| compound | system | functional | remark | C_Q(²H) [MHz] | asymmetry ηQ of the quadrupole coupling tensor |
|---|---|---|---|---|---|
| InGaZnO₄ in a low-density amorphous state at 4.75 g/cm³ | H atom (neighbours Ga at 1.71 Å (which has 3 O), In at 2.06 Å (5 O); nearest O at 2.65 and 2.79 Å) at an O vacancy holding one H (charge +1; as H on metal; the missing O was bonded to 2 In, 1 Ga and 1 Zn; nearest metals Ga at 2.0 Å, In at 2.0 Å, In at 2.5 Å, Zn at 2.8 Å and Zn at 3.5 Å) | LAK on r2SCAN geometries | such values missed their lab check, which had only other elements; a learned potential made the glass | 0.043 | 0.66 |